DFT results

According to r2SCAN-D4//ωB97X-D3(BJ), the gas-phase dissociative ionization e⁻ + TiEtCl2 → TiCl2 + C2H5⁺ + 2 e⁻ (remark: not checked against measurements) has a 0 K thermochemical limit for the reaction of 10.67 eV.
At the PBE0-D3(BJ)//ωB97X-D3(BJ) level, the gas-phase dissociative ionization e⁻ + InMeBr2 → InBr2⁺ + CH3 + 2 e⁻ (remark: not checked against measurements) shows a 0 K thermochemical limit for the reaction of 10.33 eV.
According to ωB97M-V//ωB97X-D3(BJ), the gas-phase dissociative ionization e⁻ + 2-C5F8 → CF3CF2CCCF2 + F⁺ + 2 e⁻ (parent molecule: octafluoro-2-pentyne) has a 0 K thermochemical limit for the reaction of 22.30 eV.
At the ωB97M-V//ωB97X-D3(BJ) level, the gas-phase dissociative electron attachment e⁻ + ZnHPh → ZnH⁻ + Ph (remark: not checked against measurements) shows a 0 K thermochemical limit for the reaction of 2.71 eV.
At the r2SCAN-D4//ωB97X-D3(BJ) level, the gas-phase dissociative ionization e⁻ + C2HF3 → CHF=CF⁺ + F + 2 e⁻ (parent molecule: trifluoroethylene) (remark: a ground state's spin is unsure) shows a 0 K thermochemical limit for the reaction of 15.23 eV.
According to ωB97M-V//ωB97X-D3(BJ), the gas-phase ion-pair formation e⁻ + tBu → Me2C=CH2⁺ + H⁻ + e⁻ (parent molecule: tert-butyl radical) (remark: not checked against measurements) has a 0 K thermochemical limit for the reaction of 9.68 eV.
According to B2GP-PLYP-D3(BJ)//ωB97X-D3(BJ), the gas-phase dissociative ionization e⁻ + SiH2(NHtBu)2 → SiH(NHtBu)2⁺ + H + 2 e⁻ (remark: not checked against measurements) has a 0 K thermochemical limit for the reaction of 9.00 eV.
At the ωB97M-V//ωB97X-D3(BJ) level, the electron-attachment-induced fragmentation of vapor-phase CH4 into CH3⁻ and neutral H (remark: not checked against measurements) shows a 0 K thermochemical limit for the reaction of 4.40 eV.
According to ωB97M-V//ωB97X-D3(BJ), the gas-phase dissociative electron attachment e⁻ + SiF2(OH)2 → SiF(OH)2 + F⁻ (remark: not checked against measurements) has a 0 K thermochemical limit for the reaction of 3.73 eV.
At the B2GP-PLYP-D3(BJ)//ωB97X-D3(BJ) level, the gas-phase ion-pair formation e⁻ + SiH3(hmds) → SiH2(hmds)⁺ + H⁻ + e⁻ (hmds: bis(trimethylsilyl)amido) (remark: not checked against measurements) shows a 0 K thermochemical limit for the reaction of 9.21 eV.
According to B2GP-PLYP-D3(BJ)//ωB97X-D3(BJ), the gas-phase dissociative ionization e⁻ + Si(nBu)Cl3 → SiCl3 + nBu⁺ (rearranged) + 2 e⁻ (remark: not checked against measurements) has a 0 K thermochemical limit for the reaction of 10.91 eV.
At the ωB97M-V//ωB97X-D3(BJ) level, free-electron attachment to vapor-phase CH2FCH=CH2 with dissociation into CH2FCHCH and H⁻ (parent molecule: 3-fluoropropene) (remark: not checked against measurements) shows a 0 K thermochemical limit for the reaction of 4.00 eV.
At the PBE0-D3(BJ)//ωB97X-D3(BJ) level, the gas-phase dissociative ionization e⁻ + TiCp(NH2) → Ti(NH2)⁺ + Cp + 2 e⁻ (remark: not checked against measurements) shows a 0 K thermochemical limit for the reaction of 10.60 eV.
According to PBE0-D3(BJ)//ωB97X-D3(BJ), electron-impact dissociative attachment of SbH2F gas forming SbH2 and F⁻ (remark: not checked against measurements) has a 0 K thermochemical limit for the reaction of 0.97 eV.
According to ωB97M-V//ωB97X-D3(BJ), the gas-phase dissociative electron attachment e⁻ + HfF2(NMe2)2 → HfF(NMe2)2⁻ + F (remark: not checked against measurements) has a 0 K thermochemical limit for the reaction of 6.64 eV.
According to r2SCAN-D4//ωB97X-D3(BJ), the gas-phase ion-pair formation e⁻ + Si(O)H(OH) → SiH(OH)⁺ + O⁻ + e⁻ (remark: not checked against measurements) has a 0 K thermochemical limit for the reaction of 13.44 eV.
According to r2SCAN-D4//ωB97X-D3(BJ), dissociative ionization of gaseous TaHF4 into TaHF3 + F⁺ + 2 e⁻ by electron impact (remark: not checked against measurements) has a 0 K thermochemical limit for the reaction of 23.69 eV.
According to ωB97M-V//ωB97X-D3(BJ), the gas-phase dissociative ionization e⁻ + GaCl(OEt) → GaCl⁺ + OEt + 2 e⁻ (remark: not checked against measurements; a structure keeps a stray imaginary mode) has a 0 K thermochemical limit for the reaction of 11.26 eV.
According to CCSD(T)//ωB97X-D3(BJ), the dipolar dissociation (DD) channel e + SnOCl2 → Cl⁻ + [SnOCl]⁺ + e (gas phase, rearranged cation) (remark: not checked against measurements) has a 0 K thermochemical limit for the reaction of 8.07 eV.
According to r2SCAN-D4//ωB97X-D3(BJ), the gas-phase dissociative electron attachment e⁻ + GeMe2Et → GeMe2 + C2H5⁻ (remark: not checked against measurements; a structure keeps a stray imaginary mode) has a 0 K thermochemical limit for the reaction of 2.31 eV.
According to r2SCAN-D4//ωB97X-D3(BJ), the gas-phase ion-pair formation e⁻ + TaCl3Br → TaCl3⁺ + Br⁻ + e⁻ (remark: not checked against measurements) has a 0 K thermochemical limit for the reaction of 7.95 eV.
According to CCSD(T)//ωB97X-D3(BJ), the gas-phase dissociative electron attachment e⁻ + SiMe(vinyl) → Si(vinyl) + CH3⁻ (remark: not checked against measurements) has a 0 K thermochemical limit for the reaction of 3.10 eV.
At the r2SCAN-D4//ωB97X-D3(BJ) level, the gas-phase dissociative electron attachment e⁻ + Zn(OH)(acac) → Zn(acac) + OH⁻ (acac: acetylacetonato) (remark: not checked against measurements) shows a 0 K thermochemical limit for the reaction of 2.46 eV.
At the CCSD(T)//ωB97X-D3(BJ) level, dissociative ionization of gaseous MoO2H into Mo(O)H + O⁺ + 2 e⁻ by electron impact (remark: not checked against measurements; a large triples correction) shows a 0 K thermochemical limit for the reaction of 20.07 eV.